compound & space group & case & functional & remark & formation energy from the elements [eV/atom] \\
\hline
Ta5Nb5Ru2 & P2/m & 1 + 1 superlattice & SCAN & doubtful: it includes the strain energy of another functional's geometry & -0.2 \\
FePt4Pd3 & I4/mmm & - & SOGGA & - & -0.1 \\
MnRb₂Br₂Cl₂ & I4/mmm & superlattice, 1/1 stacking & r²SCAN & not the ground state & -1.9 \\
Ir₂ZrSi & Cmcm & - & vdW-DF-cx & doubtful: it includes the strain energy of another functional's geometry & -1.0 \\
CuPN₂ & I4̄2d & - & r²SCAN & doubtful: two programs disagree under PBEsol & -0.3 \\
TiHfCa₂Sb₄ & P2₁/m & superlattice, 2/2 stacking & PBEsol & - & -0.7 \\
YbPdSb & F-43m & - & r²SCAN & - & -1.0 \\
Pt₂CoFe₃ & P2/m & - & vdW-DF2 & doubtful: it includes the strain energy of another functional's geometry & 0.0 \\
CdAgNaSeS & P3m1 & superlattice, 3/3 stacking & PET-OMAD-S (machine-learned potential) & - & -0.6 \\
CuAuNiSn2 & P3m1 & - & LAK & doubtful: it includes the strain energy of another functional's geometry & 0.1 \\
Sc₂AsS & R3̄m & - & PET-OMat-S (machine-learned potential) & - & -1.6 \\
Ag2PbSe3 & Cmc21 & - & AM05 & doubtful: it includes the strain energy of another functional's geometry & -0.1 \\
GeSiC & I4̄m2 & - & LAK & doubtful: it includes the strain energy of another functional's geometry & 0.4 \\
PbPt₅ & Cmmm & - & PET-OMat-S (machine-learned potential) & - & 0.0 \\
GaYGe₂ & P4/mmm & - & r²SCAN+rVV10 & doubtful: it includes the strain energy of another functional's geometry & -0.5 \\
Zr₄TeSSe₆ & Pm & - & r²SCAN+D3(BJ) & - & -1.5 \\